First-principles data

We ran r²SCAN on Sr2Au3Ga4Ge [P-4m2] and found that its electronic density of states at the Fermi level N(EF) is 0.41 per eV per atom. We ran r²SCAN on Co2HfSiB [I4mm] and found that its electronic density of states at the Fermi level N(EF) is 0.46 per eV per atom. When In2Au2Y [Pmmn] is calculated with r²SCAN, the electronic density of states at the Fermi level N(EF) is 0.24 per eV per atom. When CuNiCa3 [P21/m] is calculated with r²SCAN, the electronic density of states at the Fermi level N(EF) is 0.59 per eV per atom. When Y3Al3Sn2 [Cmcm] is calculated with r²SCAN, the electronic density of states at the Fermi level N(EF) is 0.49 per eV per atom. When In2Ti5Si2 [Cmce] is calculated with r²SCAN, the electronic density of states at the Fermi level N(EF) is 0.75 per eV per atom. When Ir4Dy3Ge13 [Pm-3n] is calculated with r²SCAN, the electronic density of states at the Fermi level N(EF) is 0.34 per eV per atom. When Ir4CaB4 [P42/n] is calculated with r²SCAN, the electronic density of states at the Fermi level N(EF) is 0.51 per eV per atom.